r2SCAN+rVV10 gives calcite-type AlBO3 in R-3c a computed E$_{g}$ (direct) of 6.98 eV.

HSE06 predicts that ilmenite cadmium metastannate has a computed E$_{g}$ (direct) of 2.87 eV. When it is measured, the band gap is 3.07 eV (ilmenite).

r2SCAN+rVV10 predicts that Na4ZnP2 in R-3m has a computed E$_{g}$ (direct) of 1.47 eV.

r2SCAN+D4 gives 1T-Lu$_{2}$CCl$_{2}$ a computed E$_{g}$ (direct) of 1.32 eV.

HSE06 gives trigonal KSnSiH in #156 a computed E$_{g}$ (direct) of 1.71 eV.

r2SCAN+rVV10 predicts that orthorhombic Rb$_{3}$TaO$_{4}$ in #31 has a computed E$_{g}$ (direct) of 3.80 eV.

HSE06 gives monoclinic LiAs$_{4}$O$_{6}$Br in #12 a computed E$_{g}$ (direct) of 4.39 eV.

HSE06 predicts that rhombohedral Rb$_{2}$TiWO$_{6}$ in #160 has a computed E$_{g}$ (direct) of 3.95 eV.

HSE06 gives orthorhombic BaHgTeS in #36 a computed E$_{g}$ (direct) of 1.41 eV.

HSE06 predicts that tetragonal Li$_{2}$MgZnSb$_{2}$ in #122 has a computed E$_{g}$ (direct) of 1.53 eV.

HSE06 predicts that K3PS3 in R3m has a computed E$_{g}$ (direct) of 3.80 eV.

r2SCAN+rVV10 predicts that AgScS2 in P-421m has a computed E$_{g}$ (direct) of 0.93 eV.